Calculated properties

amorphous In-Ga-Zn oxide (In:Ga:Zn = 1:3:2), Ga atom (bonded to 4 O; 3.65 Å from the defect) at interstitial H (charge -1; as a hydroxyl; nearest metals Ga at 2.4 Å, In at 2.7 Å, In at 2.8 Å, Ga at 3.1 Å and Zn at 3.4 Å)
functional: HSE06 on r2SCAN geometries
remark: such values missed their lab check; a learned potential made the glass; metals trap two of the electrons, and in HSE06 such forms are almost never as stable as charge +1
quadrupole coupling C_Q of ⁷¹Ga: 14.9 MHz

Σ9 (221)[1-10] symmetric tilt grain boundary in CsCl-type RuAl
functional: DFT (r2SCAN)
shortest Al-Al distance: 2.75 Å
shortest Al-Ru distance: 2.34 Å
shortest Ru-Ru distance: 2.53 Å

β-Si3N4(10-10) (NH2: 4.5 nm⁻², NH: 4.5 nm⁻²), etch step (*N)3Si(NH2) + H2O(g) → (*N)3Si(OH) + NH3(g) (H2O replacing NH2), in-plane cell area of 1.32 nm²
functional: r2SCAN+rVV10
remark: this method missed its lab check on barriers
activation barrier (from the adsorbed state): 1.25 eV
transition-state energy (relative to the separated reactants): 0.66 eV
reverse barrier (from the adsorbed products): 1.75 eV

amorphous InGaZnO4 cooled from the melt at 270 K/ps, O atom (bonded to 1 In, 1 Ga and 2 Zn at 1.86 to 2.26 Å), quenched sample no. 8, free of defects
functional: r2SCAN with semicore states
remark: such values missed their lab check; a learned potential made the glass
quadrupole coupling C_Q of ¹⁷O: 1.83 MHz

isolated neutral B–P diatomic system, lowest unrestricted SCF solution located
functional: scalar-relativistic LDA
remark: unlike r2SCAN's
net number of unpaired spins (1.5 Å apart): 0.00

gas-phase dissociative ionization e⁻ + Ta(NtBu)(NEtMe)2 → Ta(NEtMe)2⁺ (rearranged) + NtBu + 2 e⁻
functional: PBE0-D3(BJ)//ωB97X-D3(BJ)
remark: not checked against measurements; a ground state's spin is unsure
thermochemical threshold energy at 0 K: 11.18 eV

HF-mediated Ge–O bond breaking with H3O⁺ participation in the oxidized-SiGe model compound Ge(OH)3-OSiH3 in water, associative route in 1 M pre-associated etchant with 3 extra explicit solvent waters
functional: ωB97M-V/SMD//B3LYP-D4
remark: this method missed its lab check
electronic energy of the product complex relative to the separated reactants: -51.8 kJ/mol

(110) surface of tetragonal (P42/nmc) ZrO2, indexed on the primitive cell, with water at a chemical potential of -1.5 eV from a free molecule's energy at 0 K, lowest termination found
functional: r2SCAN+rVV10
remark: not checked against measurements
water coverage: 7.6 H2O per nm²